Simulation summary

r2SCAN meta-GGA run on GaY2P (Cmcm, orthorhombic) finished: orbital-resolved DOS at EF for Y 4d (eV⁻¹ per Y atom) = 0.64, orbital-resolved DOS at EF for Ga 4s (eV⁻¹ per Ga atom) = 0.015, orbital-resolved DOS at EF for Ga 4p (eV⁻¹ per Ga atom) = 0.24, orbital-resolved DOS at EF for P 3p (eV⁻¹ per P atom) = 0.053
r2SCAN meta-GGA run on Ga2ScLa3 (Ibam, orthorhombic) finished: orbital-resolved DOS at EF for La 5d (eV⁻¹ per La atom) = 0.64, orbital-resolved DOS at EF for La 4f (eV⁻¹ per La atom) = 0.078, orbital-resolved DOS at EF for Sc 3d (eV⁻¹ per Sc atom) = 0.71, orbital-resolved DOS at EF for Ga 4s (eV⁻¹ per Ga atom) = 0.019, orbital-resolved DOS at EF for Ga 4p (eV⁻¹ per Ga atom) = 0.34